Relaxed structures from a DFT study of the aqueous cleavage of the Sc-O bond of Sc(OH)F(H2O)-OSc(OH)2(H2O) (a cluster model of Sc2O3) by water; 3 further explicit waters, hydrolysis

They can include metastable forms and fragments. Learned potentials proposed many of the starting structures.

The products' complex (1 F, 15 H, 10 O and 2 Sc atoms, singlet), relaxed in B3LYP-D4 in a continuum of water:
28
pbc="F F F"
O -1.666 0.312 1.448
Sc -0.158 1.609 1.724
O 1.144 -0.03 2.206
O 0.24 2.579 3.392
O 0.863 2.015 0.039
Sc 0.542 -2.062 -1.213
O -0.499 -3.758 -1.35
O -1.628 3.25 1.252
F 2.25 -2.736 -1.899
O -0.067 -1.57 -3.375
O -1.307 -0.909 -0.798
O 1.493 -0.037 -1.392
O 0.951 -2.079 0.789
H -2.593 0.49 1.657
H 2.081 0.137 2.385
H -1.674 -0.348 -1.497
H 0.694 2.813 -0.482
H -0.1 -4.579 -1.668
H -2.095 3.216 0.401
H -1.343 4.171 1.36
H -0.929 -1.894 -3.682
H -0.023 -0.64 -3.649
H -1.482 -0.43 0.085
H -0.108 3.435 3.676
H 1.244 0.785 -0.843
H 2.454 -0.013 -1.505
H 0.631 -2.821 1.321
H 1.085 -0.905 1.621

The reactants' complex (1 F, 15 H, 10 O and 2 Sc atoms, singlet), relaxed in B3LYP-D4 in a continuum of water:
28
pbc="F F F"
O -1.984 -0.629 0.863
Sc -1.02 1.384 0.472
O -0.275 3.233 0.539
O 0.325 0.727 2.133
O 0.375 0.428 -0.761
Sc 1.368 -1.44 -0.57
O 0.874 -1.537 -2.82
O 1.952 -1.098 1.353
F 2.486 -2.998 -0.994
O -2.418 1.767 -0.901
O 3.201 -0.24 -1.289
O -0.36 -2.382 -0.068
O -2.374 1.888 2.239
H -2.851 -0.759 0.453
H -0.645 3.952 0.008
H -0.074 0.469 2.977
H 0.512 0.889 -1.601
H 0.874 -2.417 -3.231
H -1.385 -1.384 0.51
H 2.873 -0.864 1.535
H -3.024 1.089 -1.23
H 0.045 -1.119 -3.101
H 3.657 -0.535 -2.094
H 3.071 0.715 -1.401
H -0.34 -3.214 0.427
H 1.002 -0.003 1.888
H -3.124 1.294 2.402
H -2.741 2.786 2.262
